{"compound": "CoSc2IrO8", "space_group": "Cmmm", "system": "193Ir Mössbauer spectrum", "method": "r²SCAN", "Ir quadrupole splitting [mm/s]": -2.97, "principal component of the electric field gradient at the iridium site [×10²¹ V/m²]": -18.0, "asymmetry parameter of the electric field gradient at Ir": 0.66}
{"compound": "La2AuGa", "space_group": "Amm2", "system": "197Au Mössbauer spectrum", "method": "r²SCAN", "Au quadrupole splitting [mm/s]": 3.17, "principal component of the electric field gradient at the gold site [×10²¹ V/m²]": 29.9, "asymmetry parameter of the electric field gradient at Au": 0.05}